Simulation summary

[r2SCAN] extra O atom at an interstitial site near the amorphous HfO2/amorphous InGa3Zn2O8 interface, 1.1 Å from interface 1 on the a-InGa3Zn2O8 side, q = +2: 1 Hf + 1 O neighbours, q = -2: 1 Ga + 1 Hf + 1 In neighbours (remark: one site in one model; the glass itself may hold the carrier; includes a wider rearrangement of the stack; not converged with the cell's size; the same calculation in HSE06 missed its lab check): ε(0/-2) − E_VBM, a-InGa3Zn2O8 = 0.79 eV
[HSE06] extra O atom at an interstitial site near the amorphous Al2O3/amorphous InGa3Zn2O8 interface, z = 5.4 Å into a-Al2O3 (z = 0 at interface 1), bonding neighbors: q = 0, 1 Al + 1 O, and q = -2, 3 Al (remark: one site in one model; this method missed its lab check): ε(0/-2) − E_VBM, a-InGa3Zn2O8 = 1.98 eV, CTL (0/-2) depth below the a-InGa3Zn2O8 CBM = 0.88 eV, ε(0/-2) − E_VBM, a-Al2O3 = 1.62 eV, CTL (0/-2) depth below the a-Al2O3 CBM = 3.82 eV